{"compound": "Co3VSe2S2", "space_group": "Cmm2, No. 35", "method": "DFT (r2SCAN)", "site moments (Se) [μB]": 0.00}
{"compound": "V2MoFe", "space_group": "Fm-3m", "method": "DFT (r2SCAN)", "site moments (V) [μB]": -1.04, "site moments (Mo) [μB]": 0.51, "site moments (Fe) [μB]": 2.47}
{"compound": "MnCr2HfS6", "space_group": "R3, No. 146", "method": "DFT (r2SCAN)", "site moments (Mn) [μB]": -4.18, "site moments (Hf) [μB]": -0.04}
{"compound": "Cs3Ba2PuO6", "space_group": "C2/m", "method": "r²SCAN+U", "site moments (Pu) [μB]": 2.83}
{"compound": "YMgFe4", "space_group": "F-43m, No. 216", "method": "DFT (r2SCAN)", "site moments (Y) [μB]": -0.39, "site moments (Mg) [μB]": -0.19, "site moments (Fe) [μB]": 2.68}
{"compound": "Cs2CaPuI6", "space_group": "Fm-3m, No. 225", "method": "r²SCAN+rVV10", "site moments (Pu) [μB]": 5.59}
{"compound": "SrYAu", "space_group": "P4/nmm, No. 129", "method": "DFT (r2SCAN)", "site moments (Sr) [μB]": 0.04, "site moments (Y) [μB]": 0.06}
{"compound": "SrFe2AmO6", "space_group": "Pmn2_1, No. 31", "method": "r²SCAN+U", "site moments (Am) [μB]": 4.77}
{"compound": "TlNi(BO3)2", "space_group": "R-3", "method": "r²SCAN+U", "site moments (Ni) [μB]": 1.13}
{"compound": "CuCoCrO4", "space_group": "P4122", "method": "r²SCAN+U", "site moments (Cu) [μB]": -0.94, "site moments (Co) [μB]": 2.42, "site moments (Cr) [μB]": 2.39}
{"compound": "Co5Ni5Pt2", "space_group": "C2/m", "method": "DFT (r2SCAN)", "site moments (Pt) [μB]": 0.36}
{"compound": "Y5CuBi3", "space_group": "P-62m, No. 189", "method": "r²SCAN+rVV10", "site moments (Cu) [μB]": 0.05}
{"compound": "Hf3Co4Ge2Si2", "space_group": "Immm, No. 71", "method": "DFT (r2SCAN)", "site moments (Co) [μB]": 0.62}
{"compound": "La2CuNpS5", "space_group": "Cmc2_1, No. 36", "method": "DFT (r2SCAN)", "site moments (Np) [μB]": 3.54}
{"compound": "BaCuO2", "space_group": "P3121", "method": "r²SCAN+U", "site moments (Cu) [μB]": 0.60, "site moments (O) [μB]": 0.17}
{"compound": "Ni5PdPt6", "space_group": "Immm", "method": "DFT (r2SCAN)", "site moments (Pd) [μB]": 0.24}